formula	theory	segregation energy per defect [eV]	excess volume [Å]
Cu Σ13(320) GB + S_Cu (open site)	PET-MAD (a learned potential, grain ang: 16, relaxed ang: 12)	-0.606	1.05